orthorhombic Y7PtS5 in Cmcm, No. 63
functional: HSE06 hybrid DFT
calculated band gap with spin-orbit coupling: 0.00 eV

orthorhombic W3Mo5 in Amm2, No. 38
functional: r2SCAN meta-GGA
formation energy: 0.00 eV/atom

hexagonal Zr5SiBi3 in P63/mcm, No. 193
functional: r2SCAN meta-GGA
electrons per atom (filled shells, Bi 6p): 3.5
band centre from the Fermi level (filled shells, Bi 6p): -3.90 eV

monoclinic Ti3TaW in C2/m, No. 12
functional: r2SCAN meta-GGA
resistivity times mean free path along worst axis: 15.3 ×10⁻¹⁶ Ω m²

La4AsN2Te2 in C2/m
functional: r2SCAN+rVV10
field gradient Vzz (As): 26.3 ×10²¹ V/m²
field gradient's asymmetry (As): 0.18
quadrupole coupling size (As): 198 MHz
highest NQR line (As): 99.6 MHz
field gradient Vzz (N): -1.30 ×10²¹ V/m²
field gradient's asymmetry (N): 0.67

tetragonal Cs2CaCl4 in I4/mmm, No. 139
functional: r2SCAN+rVV10
electrons per atom (filled shells, Cs 5p): 6.0
band centre from the valence band top (filled shells, Cs 5p): -5.87 eV
electrons per atom (filled shells, Cl 3p): 5.8
band centre from the valence band top (filled shells, Cl 3p): -0.79 eV

hexagonal Zr6Ti4Al3Sb3 in P-62m, No. 189
functional: r2SCAN meta-GGA
states at Fermi level with spin-orbit coupling: 0.53 per eV per atom

LiPuBi in P63/mmc
functional: r2SCAN meta-GGA
nearest neighbours (Li–Bi): 2.86 Å
nearest neighbours (Li–Pu): 3.37 Å

Mg2HfZn6 in Immm
functional: r2SCAN meta-GGA
reflectance (450 nm): 65 %
reflectance (550 nm): 67 %
reflectance (633 nm): 69 %
reflectance (650 nm): 69 %

orthorhombic TaIrPd in Cmcm, No. 63
functional: r2SCAN meta-GGA
states at the Fermi level: 0.32 per eV per atom

orthorhombic La3Pt2Zn9 in Immm, No. 71
functional: r2SCAN meta-GGA
reflectance (450 nm): 57 %
reflectance (550 nm): 59 %
reflectance (633 nm): 61 %
reflectance (650 nm): 61 %

Ni2CuB2 in P4/mbm
functional: r2SCAN meta-GGA
bulk modulus: 258 GPa

monoclinic BaCuZn in C2/m, No. 12
functional: r2SCAN meta-GGA
electrons per atom (filled shells, Ba 5p): 6.0
band centre from the Fermi level (filled shells, Ba 5p): -14.07 eV
electrons per atom (filled shells, Cu 3d): 9.8
band centre from the Fermi level (filled shells, Cu 3d): -2.98 eV
electrons per atom (filled shells, Zn 3d): 10
band centre from the Fermi level (filled shells, Zn 3d): -7.34 eV

KTl2CrF6 in Fm-3m
functional: r2SCAN+U
sizes of spin moments (with spin-orbit coupling, Cr): 2.40 μB
net spin moment (with spin-orbit coupling): 3.00 μB per formula unit

orthorhombic Sr2NiSi3 in Pmm2, No. 25
functional: r2SCAN meta-GGA
reflectance (450 nm): 42 %
reflectance (550 nm): 36 %
reflectance (633 nm): 40 %
reflectance (650 nm): 42 %

monoclinic KDySiSe4 in P21, No. 4
functional: r2SCAN+rVV10 shifted to the HSE06 gap
refractive index at long wavelengths: 2.32
electronic permittivity: 5.40
refractive index at 589 nm: 2.45
birefringence at long wavelengths: 0.115
birefringence at 589 nm: 0.147
Abbe number: 14